Computed values

compound & space group & system & functional & remark & result \\
\hline
IrO$_2$ (iridium oxide) & P4$_2$/mnm & cleavage along the (110) plane, rutile structure, cleaved between atomic layers 0.74 Å apart, both surfaces O-terminated & r2SCAN & may be of another magnetic state & broken-bond density 10.0 per nm²; constrained (uniaxial-strain) modulus M normal to the plane 539 GPa \\
amorphous Ga-Zn oxide (Ga:Zn = 2:1) & - & Ga atom (bonded to 4 O; 2.79 Å from the defect) at interstitial H (charge +1; as a hydroxyl; nearest metals Zn at 2.4 Å, Ga at 2.4 Å, Ga at 2.6 Å, Zn at 2.6 Å and Ga at 2.8 Å) & r2SCAN & such values missed their lab check; a learned potential made the glass; includes a lasting rearrangement of the glass & ⁷¹Ga quadrupolar coupling constant C_Q 17.6 MHz; quadrupole asymmetry parameter η 0.51 \\
protolytic elimination of CH$_4$ from Pt(CH$_3$)$_2$(CO)$_2$ + CH$_3$CH$_2$OH to form Pt(CH$_3$CH$_2$O)(CH$_3$)(CO)$_2$ in the gas phase & - & - & transition-state theory with Eckart tunneling on ωB97M-V//ωB97X-D3(BJ) & this method missed its lab check on rates & base-10 logarithm of the high-pressure-limit probability of reaction per collision at 100 °C -28.3; base-10 logarithm of the high-pressure-limit probability of reaction per collision at 200 °C -23.8; base-10 logarithm of the high-pressure-limit probability of reaction per collision at 300 °C -20.7; base-10 logarithm of the high-pressure-limit probability of reaction per collision at 400 °C -18.5 \\
amorphous InGaZnO4 with 6.9 OH per nm² & - & band of the O-H stretch of hydrogen-bonded OH bonded to In and Zr (one mode per cell) at the reacting site after the step O-ZrCl3* + H2O → O-ZrCl2(OH)* + HCl (earlier: ZrCl4 binds at O-H and loses Cl as HCl), 1.2 nm² cell & PBEsol & one small patch, and a learned potential made the glass; other bonds also changed, which the equation doesn't show; the product may have lower forms & average interatomic distance in the bonds that stretch 1.031 Å \\
amorphous indium gallium zinc oxide with an atomic ratio of In:Ga:Zn = 3:2:1 & - & O atom (bonded to 1 In and 1 Ga; to 2 In and 1 Ga without the defect; 1.60 Å from the defect) at interstitial H (charge -1; as a hydroxyl; nearest metals Ga at 2.3 Å, Ga at 2.5 Å, In at 2.6 Å, In at 3.1 Å and In at 3.2 Å) & r2SCAN & not checked against measurements; a learned potential made the glass; metals trap two of the electrons, and in HSE06 such forms are almost never as stable as charge +1; includes a lasting rearrangement of the glass; without the cell's charged background, about 0.2 eV higher per unit of positive charge; with the core hole its sign may differ & O 1s binding energy shift in the initial-state approximation, relative to the O mean in the pristine film -0.38 eV; initial-state O 1s core-level shift (CLS) from the same atom's binding energy in the pristine structure -0.65 eV \\
GaAs (gallium arsenide) & F$\bar{4}$3m & O interstitial at the perfect screw dislocation, Burgers vector 1/2⟨110⟩, line along ⟨110⟩, core structure: glide set, reconstructed with a double period, one defect per 16.0 Å of line & HSE06 on r2SCAN geometries & not checked against measurements & ground-state charge of the core-segregated defect with E$_F$ at the middle of the band gap 0.00 e; most stable charge state in the bulk with the Fermi level at mid-gap 0.00 e; (0/-2) transition level above the bulk valence band maximum for the defect in bulk material 1.26 eV \\
bare CoSi2(111), ending in a Si-Co-Si trilayer & - & ordered monolayer of the amine C10H6F17N (R-NH2 → RNH2*, R = 1H,1H,2H,2H-perfluorodecyl), 2.73 × 10¹⁴ molecules/cm², 1 per cell & r2SCAN+rVV10 on rev-vdW-DF2 geometries & this kind of calculation missed its lab check; such changes were mostly too negative & ΔΦ -1.61 eV \\
amorphous Ga-Zn-O with Ga:Zn = 1:2 & - & O atom (bonded to 1 Ga and 2 Zn at 1.81 to 1.92 Å), defect-free quenched configuration #7 & r2SCAN with semicore states & such values missed their lab check; a learned potential made the glass & electric quadrupole coupling constant C_Q of the O-17 nucleus 4.38 MHz \\